amorphous InGaZnO4 of low density (4.75 g/cm³), Ga atom (neighbours O at 1.82, 1.82, 1.85 and 1.90 Å; nearest metal Zn at 3.25 Å; 3.27 Å from the defect) at interstitial H (charge +1; as a hydroxyl; nearest metals Ga at 2.5 Å, Ga at 2.7 Å, In at 2.8 Å, Ga at 3.3 Å and Ga at 3.9 Å) by r2SCAN meta-GGA (remark: not checked against measurements; a learned potential made the glass; includes a lasting rearrangement of the glass; without the cell's charged background, about 0.2 eV higher per unit of positive charge; with the core hole its sign may differ) => Ga 1s binding energy shift without final-state effects, relative to the Ga average in the defect-free film -0.38 eV, initial-state ΔBE(Ga 1s) vs. the same atom without the defect -0.21 eV
a-InGaZnO (In:Ga:Zn = 1:4:1), Ga atom (with a share of the trapped electrons; neighbours O at 1.96, 1.96 and 1.96 Å; nearest metal In at 2.67 Å; 1.53 Å from the defect) at an O vacancy holding one H (charge -1; as H on metal; the missing O was bonded to 1 In and 2 Ga; nearest metals Ga at 1.5 Å, In at 1.6 Å, Ga at 2.3 Å, Ga at 3.3 Å and Zn at 3.6 Å) by r2SCAN meta-GGA (remark: not checked against measurements; a learned potential made the glass; metals trap two of the electrons, and in HSE06 such forms are almost never as stable as charge +1; without the cell's charged background, about 0.2 eV higher per unit of positive charge; with the core hole its sign may differ) => Ga 1s binding energy shift without final-state effects, relative to the Ga average in the defect-free film 0.70 eV, initial-state ΔBE(Ga 1s) vs. the same atom without the defect -0.01 eV
a-GaZnO (Ga:Zn = 1:1), Ga atom (bonded to 4 O; 3.28 Å from the defect) at interstitial H (charge -1; as H on metal; nearest metals Zn at 1.7 Å, Zn at 1.9 Å, Ga at 2.4 Å, Ga at 3.2 Å and Zn at 3.3 Å) by r2SCAN meta-GGA (remark: not checked against measurements; a learned potential made the glass; usually not the lowest form at this charge; without the cell's charged background, about 0.2 eV higher per unit of positive charge; with the core hole its sign may differ) => Ga 1s binding energy shift without final-state effects, relative to the Ga average in the defect-free film 0.04 eV, initial-state ΔBE(Ga 1s) vs. the same atom without the defect -0.03 eV
Ga$_{2}$O$_{3}$ in the amorphous state, Ga atom (bonded to 4 O; to 5 O without the defect; 3.80 Å from the defect) at an O vacancy (charge +2; the missing O was bonded to 3 Ga; nearest metals Ga at 2.1 Å, Ga at 2.4 Å, Ga at 3.0 Å, Ga at 3.2 Å and Ga at 3.5 Å) by r2SCAN meta-GGA (remark: not checked against measurements; a learned potential made the glass; the structure isn't a minimum in HSE06; includes a lasting rearrangement of the glass; without the cell's charged background, about 0.2 eV higher per unit of positive charge; with the core hole its sign may differ) => Ga 1s binding energy shift without final-state effects, relative to the Ga average in the defect-free film 0.27 eV, initial-state ΔBE(Ga 1s) vs. the same atom without the defect 0.17 eV